Computed values

cubic boron nitride (BN) (F-43m), Si substituting for N (Si_N), charge +2, 3 unpaired electrons, no free-carrier scattering, 1e20 defects/cm³
functional: HSE06 (partly with r²SCAN force constants) + T-matrix and Boltzmann transport
remark: the same calculation in r2SCAN missed its lab check on dopants that give free carriers; the defect's scattering is probably a little low; leaves out scattering by the defect's spin or reorientation; from a small supercell, whose images affect the defect strongly
LTC at 300 K with the defect modelled solely by changes in interatomic force constants: 509 W/(m·K)

gas-phase dissociation nPrCOOH → CH3CH2CH2CO + OH, parent molecule: butyric acid
functional: B2GP-PLYP-D3(BJ)//ωB97X-D3(BJ)
remark: not checked against measurements
BDE at 0 K: 4.55 eV

a-InGaZnO4, In atom (bonded to 5 O; to 4 O without the defect; 2.40 Å from the defect) at interstitial H (charge +1; as a hydroxyl; nearest metals In at 2.4 Å, In at 2.7 Å, Zn at 2.8 Å, Ga at 2.8 Å and In at 2.9 Å)
functional: HSE06 on r²SCAN geometries
remark: such values missed their lab check, which had only other elements; a learned potential made the glass
indium-115 quadrupolar coupling C_Q: -198 MHz

Ru(0001)-(2×2)-O surface (0.25 ML, hcp sites), reaction MoO2Cl2 → MoO2Cl* + Cl* (dissociative adsorption), 1.01 nm² cell
functional: rev-vdW-DF2//r²SCAN+rVV10
remark: not checked against measurements; the path was followed in a higher electronic state
reactant adsorption energy (negative if bound): -1.98 eV

dual cation-doped m-ZrO2 (P21/c) with La on 12.5% and Ce on 6.25% of cation sites and charge-compensating vacancies on 3.12% of O sites, stress-free, one quasi-random Zr26La4Ce2O62 cell
functional: r²SCAN+rVV10
mean static relative permittivity at constant strain: 22.1
minimum principal value of the static relative permittivity tensor at fixed strain: 19.0
middle eigenvalue of the static dielectric tensor at fixed strain: 22.5
largest principal static dielectric constant at fixed strain: 24.7

a-SiO2 with a surface OH coverage of 4.1 per nm², reaction O-[C3H9Si]* + HfCp(OMe)3 → O-Hf(C5H5)(OMe)2* + [C3H9Si]OMe (HfCp(OMe)3 = (cyclopentadienyl)trimethoxohafnium) at a full inhibitor layer of (dimethylamino)trimethylsilane (bound by SiMe3(NMe2) + H* → SiC3H9* + C2H7N; 2.8 per nm²), less one molecule per cell,, 1.45 nm² cell
functional: optB88-vdW//r²SCAN+rVV10
remark: not checked against measurements; an unconfirmed saddle; one patch of a glass that a learned potential made; the slab has a lower form
TS energy relative to separated reactants: 0.88 eV
ΔE‡ (from the adsorbed state): 1.86 eV

Hf0.5Zr0.5O2 (polar orthorhombic Pca2₁) doped with Mg on 3.12% of the cation sublattice and charge-balanced by vacancies on 1.56% of O sites, (111) film at -1% biaxial strain, one quasi-random Zr16Hf15MgO63 cell
functional: PBEsol
remark: not checked against measurements
mean static relative permittivity at constant strain: 23.6
static dielectric constant normal to the film at fixed strain: 24.5
average ion-clamped dielectric constant ε_∞: 5.25
ε_11^S (static, a = long axis): 20.5
clamped static relative permittivity along b: 25.3
static dielectric constant along the polar c axis at fixed strain: 24.9

amorphous indium gallium zinc oxide with an atomic ratio of In:Ga:Zn = 2:2:1, O atom (of a hydroxyl; neighbours Ga at 1.86 Å (which has 4 O), Ga at 1.92 Å (6 O); H at 0.996 Å; 1.0 Å from the defect) at interstitial H (charge +1; as a hydroxyl; nearest metals Ga at 2.3 Å, Ga at 2.4 Å, Ga at 2.6 Å, Zn at 2.7 Å and In at 2.7 Å)
functional: HSE06 ΔSCF on r²SCAN geometries
remark: a learned potential made the glass; without the cell's charged background, about 0.2 eV higher per unit of positive charge
O 1s core-level binding energy shift relative to the O average in the defect-free film: 1.74 eV

gaseous BH2Br, name: bromoborane
functional: r²SCAN-D4//ωB97X-D3(BJ)
remark: not checked against measurements
electron affinity at the fixed neutral geometry: 0.25 eV
adiabatic EA: 0.47 eV
negative-ion vertical detachment energy: 0.99 eV

dissociation of adsorbed SiHI2 into adsorbed SiHI and I on Mo/Si-terminated tetragonal MoSi2(110)
functional: r²SCAN+rVV10//rev-vdW-DF2
remark: not checked against measurements
reaction energy relative to isolated adsorbed species, without coadsorbate interactions: 0.12 eV

zinc monoxide (ZnO), vacancy on the O sublattice paired with N substituting for O (V_O–N_O), charge +2, spin 1/2, about Cs symmetry, nucleus: O with 4 Zn at 1.96 to 2.00 Å, 3.17 Å from the atom with the most spin, mean of 2 alike
functional: HSE06
¹⁷O A-tensor eigenvalue of smallest magnitude: -3.61 MHz
oxygen-17 hyperfine interaction tensor eigenvalue with the middle absolute value: -3.68 MHz
¹⁷O principal hyperfine coupling constant (largest in magnitude): -28.8 MHz
core-polarization contribution to the ¹⁷O isotropic hyperfine coupling constant: 7.16 MHz

MoSe2 monolayer supported on a polar α-In2Se3-like In2S3 monolayer, 2×2 on √3×√3 cells, rotated by 30°, the polar layer strained to fit, the polar layer's dipole towards MoSe2, which lies on its fourfold side
functional: r²SCAN+rVV10
remark: not checked against measurements
interlayer binding energy E_b: 14.60 meV/Å^2
spacing of the atomic planes bounding the van der Waals gap: 3.450 Å
2D electron density gained by MoSe2 from the polar layer: 0.02 ×10¹² cm⁻²

initially bare Cu(100), after adsorbing 3.9 N per nm², 1.01 nm² cell
functional: r²SCAN+rVV10
remark: this method missed its lab check on level shifts
work function (WF): 4.78 eV
change in work function from the unmodified surface: 0.18 eV

O interstitial in amorphous In-Ga-Zn-O (In:Ga:Zn = 1:4:1), at a site where it rests at charge 0 as a peroxide ion, with O bonded to Ga at 1.91 Å, Zn at 1.94 Å, and O bonded to Ga at 1.86 Å, In at 2.26 Å, Fermi level at the conduction band minimum, against ½O2
functional: HSE06
remark: a learned potential made the glass; not checked against measurements, and a related check on crystals missed; one site in one model; includes a lasting rearrangement of the glass
E_f (q = 0): 1.02 eV

GaN (P63mc), wurtzite structure, under a constant hydrostatic pressure of 4 GPa, in shear on (0001) along [1-100], other stresses relaxed, stress and strain counted from the hydrostatic state
functional: RPBE
remark: not checked against measurements
theoretical shear strength at the first true-stress peak: 18.6 GPa
shear strain (engineering) at peak stress: 31.5 %

amorphous In-Ga-O with In:Ga = 3:1, In atom (bonded to 6 O; 3.62 Å from the defect) at an O vacancy holding one H (charge +1; as H on metal; the missing O was bonded to 3 In and 1 Ga; nearest metals Ga at 1.8 Å, In at 2.3 Å, In at 2.4 Å, In at 2.8 Å and In at 3.7 Å)
functional: r2SCAN
remark: not checked against measurements; a learned potential made the glass; without the cell's charged background, about 0.2 eV higher per unit of positive charge; with the core hole its sign may differ
initial-state chemical shift of the In 1s binding energy from its mean in the defect-free film: 0.14 eV
ΔE_B(In 1s, initial state) with respect to the same site in the defect-free cell: 0.07 eV